Calculated properties

YMn₂C₂ [#139], collinear AFM, moments changing sign from one (100) plane to the next / PBEsol+SOC / density of states within about 0.4 eV of the Fermi level 0.870 states/eV per atom / largest spin moment on one atom 0.000 μB / energy relative to the ferromagnetic start 11.83 meV per Mn atom
Ru₆Pd₅Ni [#71] / r2SCAN / density of states within about 0.4 eV of the Fermi level 1.361 states/eV per atom
Zr4Ni4Si3Ge [Pm] / TM / density of states within about 0.4 eV of the Fermi level 0.479 states/eV per atom
Co₃Ru₄Cu₅ [#156] / PBEsol / density of states within about 0.4 eV of the Fermi level 0.856 states/eV per atom / spin polarisation near the Fermi level -24.42 % / shear modulus (Hill average) 99.19 GPa / Young's modulus (Hill average) 259.2 GPa / elastic constant C11 393.3 GPa / elastic constant C12 174.6 GPa